Compound & Case & Functional & Remark & Result \\
\hline
Ru(EtCp)(dmpd) adsorbed on Ru(0001) precovered with 5.0 H per nm² & 1.59 nm² cell, dmpd: 2,4-dimethylpentadienyl & rev-vdW-DF2 & this method missed its lab check on clean surfaces; the search may have missed a lower arrangement of the layer & adsorption energy (negative if bound) -1.43 eV; change in adsorption energy from the clean surface (positive if weaker) 0.06 eV \\
tBuNH2 adsorbed on α-quartz SiO2(0001) with 9.7 geminal silanols per nm² & coverage 0.70 per nm², intact & rev-vdW-DF2//r2SCAN+rVV10 & the same calculation in r2SCAN+rVV10 missed its lab check & adsorption energy (negative if bound) -0.81 eV \\
SH adsorbed on the hydroxylated (0001) surface of α-Al$_2$O$_3$, with 15.3 bridging OH groups per nm² & molecularly adsorbed at 0.73 per nm² & rev-vdW-DF2//r2SCAN+rVV10 & not checked against measurements & adsorption energy (negative if bound) -0.64 eV \\
TaCl$_5$ on H-terminated Si(110), all top-layer Si dangling bonds capped by H & molecularly adsorbed at 0.80 per nm² & rev-vdW-DF2//r2SCAN+rVV10 & not checked against measurements & adsorption energy (negative if bound) -0.44 eV \\
aniline adsorbed on clean Mo(110) & molecularly adsorbed at 0.89 per nm² & RPA@PBEsol//r2SCAN+rVV10 & not checked against measurements & adsorption energy (negative if bound) -3.03 eV \\
2,2,6,6-tetramethyl-3,5-heptanedione (enol) adsorbed on amorphous HfO2 with 6.7 OH per nm² & molecularly adsorbed at 0.42 per nm² & r2SCAN+rVV10 & not checked against measurements; one small patch, and a learned potential made the glass & adsorption energy (negative if bound) -1.68 eV \\